At the PBE0@PBE level, rhombohedral CdZnSnGeO6 [R3, rhombohedral] shows a calculated VBM–CBM gap of 3.59 eV.
According to DFT-PBEsol, the (010) surface of TiSi [Cmmm] (6.2 Å film) has a calculated VBM–CBM gap of 0.00 eV. When bulk TiSi (Pnma) is measured, the band gap is 0 eV (metallic, no gap).
According to revTPSS, orthorhombic TiWAl4 [Fdd2, orthorhombic] has a calculated VBM–CBM gap of 0.00 eV.
At the HSE06@PBE level, tetragonal GaAl2NP2 [I-4m2, tetragonal] shows a calculated VBM–CBM gap of 1.15 eV.